With HSE06, we obtain for SnO(OH)$_{2}$ (Cm, #8) a theoretical minimum direct band gap of 4.70 eV. Calculations on Na2YBiS4 (C2) with HSE06 yield a theoretical minimum direct band gap of 1.58 eV. Calculations on BaSc$_{2}$S$_{4}$ (Cmcm, #63) with HSE06 yield a theoretical minimum direct band gap of 2.10 eV. Calculations on PbNiTeO$_{6}$ (R3, #146) with r2SCAN+U yield a theoretical minimum direct band gap of 1.52 eV. With HSE06, we obtain for Cd(OH)Cl (P6$_{3}$mc, #186) a theoretical minimum direct band gap of 4.05 eV. Calculations on AgScSe$_{2}$ (P2$_{1}$2$_{1}$2$_{1}$, #19) with HSE06 yield a theoretical minimum direct band gap of 1.60 eV. Calculations on LiAgO2 (Imm2) with HSE06 yield a theoretical minimum direct band gap of 2.28 eV. With HSE06, we obtain for CsRbSe (P4$_{1}$, #76) a theoretical minimum direct band gap of 2.22 eV. With HSE06, we obtain for Zr$_{3}$N$_{2}$Se$_{2}$I$_{2}$ (P$\bar{3}$m1, #164) a theoretical minimum direct band gap of 1.65 eV. Calculations on TlCuAu2S2 (C2/m) with HSE06 yield a theoretical minimum direct band gap of 1.96 eV, a crystal density of 7.09 g cm⁻³ and a ΔE vs. competing phases of -1 meV/atom. Calculations on MgH$_{2}$ (Pn$\bar{3}$m, #224) with HSE06 yield a theoretical minimum direct band gap of 5.82 eV. Calculations on LiTlF2 (P4/nmm) with r²SCAN yield a theoretical minimum direct band gap of 3.60 eV. Calculations on KNa$_{4}$F$_{5}$ (I4/mmm, #139) with r2SCAN+U yield a theoretical minimum direct band gap of 6.71 eV. With HSE06, we obtain for Mo$_{3}$B$_{2}$S$_{9}$ (P$\bar{6}$2m, #189) a theoretical minimum direct band gap of 1.63 eV. Calculations on BaMoO$_{3}$Br$_{2}$ (P3m1, #156) with r2SCAN+rVV10 yield a theoretical minimum direct band gap of 3.16 eV. Calculations on MoSb$_{2}$O$_{6}$ (P$\bar{1}$, #2) with r2SCANh yield a theoretical minimum direct band gap of 2.45 eV, a theoretical band gap with SOC of 2.46 eV and a crystal density of 5.63 g cm⁻³.